Computed values

| formula | system | theory | remark | result |
|---|---|---|---|---|
| W2B on InAs(110) | - | r2SCAN | - | interface energy 2.01 J/m² |
| P_(Ge,Si) at the C49-TiSi₂(010)/Si₀.₅Ge₀.₅(001) interface | 1.62×10¹⁴ per cm² | HSE06 | an idealized interface; the same calculation in r2SCAN failed its lab check | electron barrier 0.62 eV; hole barrier 0.31 eV |
| Pm-3m ScAl3(100) on F-43m InAs(100) | - | r2SCAN+rVV10 with HSE06 band edges | this method failed a lab check: a barrier's change between two metals on one substrate | electron barrier -0.37 eV; hole barrier 0.66 eV |
| Au(001) coating on rutile-structured GeO₂(100) | - | r2SCAN+rVV10 with HSE06 band edges | - | electron barrier -0.08 eV |
| Rh(100) contact to 1L-ZrSe₂ | - | r2SCAN+rVV10 | - | unrelaxed work of separation 1.563 J/m²; spacing 2.173 Å; work function of the contact 5.201 eV; change of vacuum level on adding the sheet -0.080 eV |
| Sc₃RuC₄/AlSb(001) Schottky contact | - | r2SCAN with HSE06 band edges | this method failed its lab check | electron barrier 0.61 eV; hole barrier 0.96 eV |
| Hf(0001) on LiGaO2(010) (β-NaFeO2 structure) | - | r2SCAN+rVV10 with HSE06 band edges | - | electron barrier 1.22 eV |
| trigonal TiS₂(0001)/Ruddlesden-Popper Ba₂ZrS₄(001) | - | r2SCAN+rVV10 | - | work of separation 0.43 J/m²; shortest distance across 3.11 Å; interface dipole 1.49 eV |